Computed values

1. orthorhombic BaCeGe$_{2}$ (No. 63): r2SCAN meta-GGA (remark: doubtful) V/N 29.6 A^3/atom
2. PoSbBr (P3m1): CAM-B3LYP computed lowest direct bandgap 2.708 eV
3. L12 YPd3 (Pm-3m): DFT (PBEsol) stiffness matrix element C44 80.38 GPa, Poisson's ratio from the Hill-averaged bulk and shear moduli 0.311, polycrystalline longitudinal sound velocity 4.777 km/s, transverse acoustic velocity v$_{T}$ in polycrystalline form 2.501 km/s, elastic-constant Debye temperature T$_{D}$ 325.9 K [experiment: Debye temperature 312 K (polycrystal, calorimetric, low-temperature specific heat)]
4. monoclinic Nb$_{10}$PdPt (No. 12): r2SCAN meta-GGA elastic-constant Debye temperature T$_{D}$ 331.2 K